Calculated properties

| Compound | Space group | System | Method | Remark | Substitution energy E_sub [eV] |
|---|---|---|---|---|---|
| LaCuSe2 | P21/c | P substituting for Se (3-fold site), 1 in 16 | vdW-DF-cx | doubtful: it includes the strain energy of another functional's geometry | 1.52 |
| Ta3Nb4 | I4/mmm | molybdenum substitutional on tantalum (Mo(Ta)) (site 1 of 2), site fraction 1/15 | BEEF-vdW | - | -0.27 |
| TaW2MoP4 | P3m1 | hafnium substitutional on tungsten (Hf(W)) (site 1 of 2), site fraction 1/8 | r2SCAN | - | -1.84 |
| AgSn5 | Fmmm | indium substitutional on silver (In(Ag)), site fraction 1/4 | MS1 | doubtful: it includes the strain energy of another functional's geometry | 0.25 |